α-NaFeO2-type HfSrN2 (R-3m), hole trapped by its own lattice distortion
functional: DFT (r2SCAN)
remark: no self-trapped carrier was found
trapping energy: 0.00 eV

Al3Hf4 (P6/mmm), neutral Hf vacancy defect, lattice site 2e, (x, y, z) = (0, 0, 0.24), at the Hf-rich chemical potential
functional: DFT (r2SCAN)
formation energy: 2.83 eV

Sn2Ag3Ge3P6 (I-43m), (211) surface plane, outermost layer Ag, subsurface 2 Sn, from the bulk band edges
functional: DFT (r2SCAN)
ionization energy: 5.05 eV

Ni3Fe (P6_3/mmc), (10-10) surface plane, outermost layer 2 Ni, subsurface FeNi
functional: DFT (r2SCAN)
surface energy: 2.41 J/m2

RuMg2LiH7 (P6_3/mmc), H vacancy defect, Wyckoff position 2c at (1/3, 2/3, 0.25)
functional: DD-RSH-CAM
remark: further charges may be stable
transition level above valence band (+1/0): 4.29 eV
transition level below conduction band (+1/0): 1.76 eV
transition level above valence band (0/-1): 4.48 eV
transition level below conduction band (0/-1): 1.56 eV

AgCaSbTe3 (P2_1/m), Co replacing Sb, growth conditions most conducive to defect formation
functional: r2SCAN+rVV10 with HSE06 band edges
remark: further charges may be stable
formation energy with Fermi level in mid gap: 0.88 eV

ordered Ga0.75Al0.25N (Cm), Ga vacancy defect, Wyckoff position 2a (0.25, 0, 0.58)
functional: r2SCAN with HSE06 band edges
zero phonon line (electron capture at charge 0): 2.12 eV
relaxation energy (electron capture at charge 0): 0.44 eV
mean phonon energy (electron capture at charge 0): 60 meV
lower bound on the Huang Rhys factor (electron capture at charge 0): 7.4
classical barrier to nonradiative capture (electron capture at charge 0): 1.59 eV
emission peak if radiative (electron capture at charge 0): 1.68 eV

Y2MgZn4 (C2/m), (001) surface, ending in half a plane of Mg over Y
functional: DFT (r2SCAN)
work function: 3.49 eV

MgCu2SiSe2S2 (Fmm2), Al replacing Mg, growth conditions most conducive to defect formation
functional: r2SCAN with HSE06 band edges
remark: further charges may be stable
formation energy with Fermi level at valence band top (charge +1): -0.16 eV
formation energy with Fermi level at valence band top (charge -1): 4.20 eV

Ag2BaO2 (I4_1/amd), N replacing O, in equilibrium with the host's decomposition products
functional: r2SCAN with HSE06 band edges
formation energy with Fermi level at valence band top (charge +1): 3.81 eV
formation energy with Fermi level at valence band top (charge 0): 4.54 eV
formation energy with Fermi level at valence band top (charge -1): 6.08 eV

C8H8Cu2N8 (P2_1/c), (010) surface plane, outermost layer Cu, subsurface N, from the bulk band edges
functional: hybrid DFT (HSE06)
electron affinity: 2.26 eV

zirconium trisulfide (P2_1/m), P replacing S, 2e Wyckoff site, (x, y, z) = (0.03, 0.25, 0.83)
functional: hybrid DFT (HSE06)
transition level above valence band (+3/+2): 0.38 eV
transition level below conduction band (+3/+2): 1.60 eV
transition level above valence band (+2/+1): 0.47 eV
transition level below conduction band (+2/+1): 1.51 eV
transition level above valence band (+1/0): 1.17 eV
transition level below conduction band (+1/0): 0.81 eV

Hf2BaO5 (C2/m), Hf interstitial
functional: DD-RSH-CAM
transition level above valence band (+4/+3): 5.08 eV
transition level below conduction band (+4/+3): 1.42 eV
transition level above valence band (+3/+2): 5.19 eV
transition level below conduction band (+3/+2): 1.31 eV

CuRhBa4 (P2/m)
functional: r2SCAN+rVV10
volume: 43.4 Å³/atom

NiCoAsO6 (P-31c), (0001) surface, ending in Ni over 3 O
functional: DFT (r2SCAN)
work function: 4.94 eV

C10H10Cl4MnN2 (C2/c), (22-1) surface plane, outermost layer H (out of HCl), subsurface a half-occupied layer of H, Cl (out of HCl) and CH
functional: r2SCAN+rVV10
moment within spheres of topmost atoms (Mn): 4.32 μB

CoNb4P (P4/mcc), (001) surface plane, outermost layer a half-occupied layer of CoP, subsurface 4 Nb
functional: DFT (r2SCAN)
outer atoms move out from slab middle (Co): -0.11 Å
outer atoms move out from slab middle (P): -0.14 Å

SrLaAsSe (R3m), As on Se's site, in the growth that favours it most
functional: r2SCAN+rVV10 with HSE06 band edges
formation energy with Fermi level in mid gap: -0.05 eV

diamond-cubic Ge (Fd-3m), B on Ge's site next to Bi on Ge's site
functional: hybrid DFT (HSE06)
binding energy (positive if they attract) (B_Ge(-1) + Bi_Ge(+1) → B_Ge–Bi_Ge(0)): 0.41 eV

Ca2As (I4/mmm)
functional: r2SCAN+rVV10
volume: 26.9 Å³/atom

quartz (silicon dioxide) (P3_221), complex formed by an interstitial Na atom and Mg replacing Si
functional: PBE0
binding energy (positive if they attract) (Mg_Si(-1) + Na_i(+1) → Mg_Si–Na_i(0)): 1.59 eV
binding energy (positive if they attract) (Mg_Si(-2) + Na_i(+1) → Mg_Si–Na_i(-1)): 2.41 eV

MoMgBa2O6 (Fm-3m), Dy replacing Ba, growth conditions most conducive to defect formation
functional: r2SCAN with HSE06 band edges
remark: further charges may be stable
formation energy with Fermi level at valence band top (charge +1): -1.56 eV
formation energy with Fermi level at valence band top (charge 0): 1.14 eV

Sr5Ta4O15 (P-3c1), (0001) surface, ending in Sr over 3 O
functional: DFT (r2SCAN)
tensile surface stress averaged over directions: -0.8 N/m

CaAl2Si2-type Mg2BaAs2 (P-3m1), Al replacing Mg
functional: DD-RSH-CAM
transition level above valence band (+1/0): 1.80 eV
transition level below conduction band (+1/0): 0.03 eV

alpha-aluminum oxide, complex formed by an interstitial H atom and C replacing Al
functional: hybrid DFT (HSE06)
remark: C_Al–H_i(-4) can rearrange into a lower defect; some electrons of C_Al–H_i(-4) may be the host's own; C_Al–H_i(-4) may not be converged
net spin moment (charge -4): 0 μB

Ag2InGaO4 (P-3m1), N on O's site, site 2d at 1/3 2/3 0.42
functional: r2SCAN with HSE06 band edges
remark: further charges may be stable
transition level above valence band (0/-1): 0.76 eV
transition level below conduction band (0/-1): 0.99 eV

MgBa4Si2N6 (Fddd), O replacing N, Wyck. 32h, x/a = 0.09, y/b = 0.37, z/c = 0.44
functional: r2SCAN with HSE06 band edges
remark: further charges may be stable
transition level above valence band (+1/0): 2.53 eV
transition level below conduction band (+1/0): 0.02 eV

Bi5Sc6Te (C2/m), (131) surface plane, outermost layer Bi5Sc6Te, subsurface Bi5Sc6Te
functional: r2SCAN+rVV10
outer atoms move out from slab middle (Sc): -0.21 Å
outer atoms move out from slab middle (Bi): 0.21 Å
outer atoms move out from slab middle (Te): 0.10 Å

WMn2Sr3O9 (P-3m1), (01-11) surface plane, outermost layer Sr3O3, subsurface Mn2WO6 and, on the other side, outermost layer Mn2WO6, subsurface Sr3O3
functional: DFT (r2SCAN)
mean surface energy: 1.20 J/m²
mean tensile surface stress averaged over directions: 2.3 N/m

K3Ag3As2 (R-3m), Ag vacancy, in the growth that favours it most
functional: r2SCAN+rVV10 with HSE06 band edges
formation energy with Fermi level in mid gap: 1.12 eV

HgCd3Cl8 (R-3m), O on Cl's site, site 18h at 0.16 0.84 0.58
functional: r2SCAN+rVV10 with HSE06 band edges
zero phonon line (electron capture at charge 0): 2.11 eV
relaxation energy (electron capture at charge 0): 1.03 eV
mean phonon energy (electron capture at charge 0): 21 meV
lower bound on the Huang Rhys factor (electron capture at charge 0): 47.9
classical barrier to nonradiative capture (electron capture at charge 0): 0.29 eV
emission peak if radiative (electron capture at charge 0): 1.09 eV

Al2SrGeO6 (C2/c), Li replacing Sr
functional: r2SCAN with HSE06 band edges
remark: further charges may be stable
zero phonon line (electron capture at charge 0): 4.12 eV
relaxation energy (electron capture at charge 0): 1.57 eV
mean phonon energy (electron capture at charge 0): 63 meV
lower bound on the Huang Rhys factor (electron capture at charge 0): 24.9
classical barrier to nonradiative capture (electron capture at charge 0): 1.04 eV
emission peak if radiative (electron capture at charge 0): 2.55 eV